When the (110) surface of Mg5Zn (P4/mmm) (4.5 Å film) is calculated with rev-vdW-DF2, the WF is 3.9 eV.

We ran MS0 on the (010) facet of W4B3 (C2/m) (film 7.7 angstroms in thickness) and found that its WF is 4.6 eV.

When the (110) facet of SrCa5Mg4 (P4/mmm) (film 8.4 angstroms in thickness) is calculated with PBEsol, the WF is 3.0 eV.

We ran r²SCAN+D3(BJ)-ATM+SOC on the (100) facet of HfPdCuSi2 (I-4m2) (film 3.8 angstroms in thickness) and found that its WF is 4.3 eV.